Computed values

Q: What does vdW-DF-C09 give for the (010) surface of Ca2LaTaO6 [C2/m] (11.7 Å film)?
A: The theoretical energy band gap is 3.06 eV.

Task: estimate the PBEsol result for the (110) surface of Pu1 Sb2 [Cmce, orthorhombic] (4.3 Å thin film).
Answer: N(E) within ~0.4 eV of EF 2.427 states/eV per atom, spin polarization near the Fermi level 88.71 % and maximum local spin moment 4.925 μ_B

Task: estimate the r2SCAN+D3(BJ) result for the (001) surface of Ag1 Cs1 S3 [C2/c, monoclinic] (10.3 Å thin film).
Answer: ionisation energy 4.74 eV

Q: What does SG4 give for As substituting for N (3-fold site) in W2N3 [P63/mmc] (1 in 24)?
A: The N(E) within ~0.4 eV of EF is 0.338 states/eV per atom.

Task: estimate the r2SCAN+SOC result for a neutral carbon monovacancy (site 4 of 6) in C6 Cr3 Mo2 W1 [P3m1, trigonal] (relative to the pure elements, supercell of 48 atoms) (remark: doubtful: it includes the strain energy of another functional's geometry).
Answer: E_form 1.95 eV

Task: estimate the r²SCAN result for the (001) surface of Ge6 Ta2 Ti1 [C222, orthorhombic] (13.5 Å thin film).
Answer: surface formation energy 2.02 J/m2

Task: estimate the GAM result for neutral antisite niobium on the copper sublattice in Cu1 Nb1 Rh2 [P4/mmm, tetragonal] (relative to the pure elements, supercell of 32 atoms) (remark: doubtful: it includes the strain energy of another functional's geometry).
Answer: E_form 1.01 eV

Task: estimate the MACE-MPA-0 (machine-learned potential) result for neutral antisite tellurium on the cadmium sublattice (site 7 of 7) in Cd7 Se5 Te3 Zn1 [P3m1, trigonal] (relative to the pure elements, supercell of 48 atoms).
Answer: E_form 2.29 eV

Q: What does r2SCAN+SOC give for the (110) surface of Mg1 Rh1 Ru1 Si1 [F-43m, cubic] (6.3 Å thin film)?
A: The work function is 4.30 eV.

Task: estimate the PBEsol result for the (100) surface of rutile GeO₂ [P4₂/mnm, tetragonal] (4.4 Å thin film).
Answer: conduction band minimum below the vacuum level 5.94 eV

Task: estimate the PBEsol result for a neutral barium monovacancy in Au2 Ba1 Ge1 Sn1 [P4/nmm, tetragonal] (supercell of 30 atoms).
Answer: N(E) within ~0.4 eV of EF 0.460 states/eV per atom

Task: estimate the r²SCAN result for the (010) surface of Ge3 Ti2 Zn1 [Amm2, orthorhombic] (9.1 Å thin film).
Answer: work function 4.66 eV

Q: What does HSE06 give for the (110) surface of Br1 I1 Li2 [I-42d, tetragonal] (8.6 Å thin film)?
A: The conduction band minimum below the vacuum level is 1.80 eV.

Task: estimate the LDA result for Se substituting for Cl in MgO8Cl2 [P21/c] (1 in 8).
Answer: net spin magnetization integrated over the cell 1 μ_B and maximum local spin moment 0.581 μ_B

Task: estimate the HSE06 result for the (010) surface of Ba2CN2I2 [C2/m] (11.9 Å film) (remark: doubtful: the cells may differ in a second way, such as a distortion that only some of them made, so their differences needn't come from the stated change).
Answer: surface formation energy 0.23 J/m2

Q: What does r²SCAN give for Hf1 Ir3 Sc2 Ti1 [Cm, monoclinic]?
A: The N(E) within ~0.4 eV of EF is 0.379 states/eV per atom and the enthalpy of mixing ΔH_mix from the R-3m end members Sc₂Hf₂Ir₃ and Sc₂Ti₂Ir₃ is 13.22 meV/atom.

Q: What does r²SCAN give for Cd2 Mg2 S3 Te1 [Cmmm, orthorhombic]?
A: The N(E) within ~0.4 eV of EF is 0.069 states/eV per atom.

Q: What does PBEsol give for the (001) surface of Np1 S2 [P4/nmm, tetragonal] (22.4 Å thin film)?
A: The magnetization M is 1.17 μB/atom.

Q: What does r²SCAN give for a neutral Na interstitial in NaSrCuF6 [P312] (27-atom cell)?
A: The maximum atomic displacement in the host lattice is 0.417 Å.

Task: estimate the HSE06 result for the (001) surface of TlZnCl3 [C2/m] (9.7 Å film).
Answer: ionisation energy 7.84 eV

Q: What does HISS give for As substituting for S (next to 2 Sn and 1 Ta) in TaSn3S4Se4 [P2/m] (1 in 8)?
A: The N(E) within ~0.4 eV of EF is 0.095 states/eV per atom.

Task: estimate the HSE06 result for the (100) surface of NaO2Cl [C2/c] (11.6 Å film).
Answer: conduction band minimum below the vacuum level 1.58 eV

Q: What does vdW-DF-cx give for As2 Ca3 P1 [P-62m, hexagonal]?
A: The N(E) within ~0.4 eV of EF is 0.089 states/eV per atom.

Task: estimate the PET-OMAD-S (machine-learned potential) result for Ag3 Au1 Se2 [R32, rhombohedral].
Answer: G_Hill 11.18 GPa, Hill Young's modulus EH 31.76 GPa, c11 70.41 GPa, c12 54.97 GPa, c13 53.59 GPa and c33 170.5 GPa